Computed values

When Pd dissolved in tantalum mononitride (P-6m2) (element-rich limits at μi = μi(pure element) or where a vacancy formation energy reaches zero, other compounds neglected) is calculated with optB86b-vdW on r2SCAN geometries (remark: the same calculation in r2SCAN missed its lab check; this route is in doubt), the Ta-rich equilibrium activation enthalpy of diffusion via V_N, with its most stable site as the zero of energy is 8.55 eV and the Q (V_N mechanism, equilibrium, N-rich, from the most stable site) is 16.55 eV.